transition-state theory on r²SCAN+rVV10 run on SiO2 (amorphous, densified), one He atom, at one cell's bottleneck, in a ring of 8 Si and 8 O atoms, centred 1.96 Å from the nearest atom of the undisturbed glass, closest contact He to O 2.23 Å (remark: not checked against measurements; the glass is a bond-switching model; uncertain by an order of magnitude or more; a real film may be far more permeable) finished: log10 permeability coefficient (mol m⁻¹ s⁻¹ Pa⁻¹) for that cell at 25 °C, dilute gas = -18.9, log10 permeability coefficient (mol m⁻¹ s⁻¹ Pa⁻¹) for that cell at 200 °C, dilute gas = -16.8, log10 permeability coefficient (mol m⁻¹ s⁻¹ Pa⁻¹) for that cell at 400 °C, dilute gas = -15.7, log10 permeability coefficient (mol m⁻¹ s⁻¹ Pa⁻¹) for that cell at 900 °C, dilute gas = -14.6